Computed values

Task: estimate the DFT (r2SCAN) result for an O vacancy near the interface of amorphous HfO2 on amorphous In3GaZn2O8 (1.1 Å into the amorphous HfO2 from interface 1, at a site bonded to 2 Hf + 1 Zn) (remark: one site in one model; shallow levels aren't counted; a lower structure may be missing).
Answer: thermodynamically stable charge state for all Fermi levels in the gap of amorphous In<sub>3</sub>GaZn<sub>2</sub>O<sub>8</sub> 2 e